First-principles data

Formula & Symmetry & Theory & Hole eff. mass (directional harmonic avg.) [m0] \\
\hline
Y4S3O4 & Amm2 & r²SCAN & 0.898 \\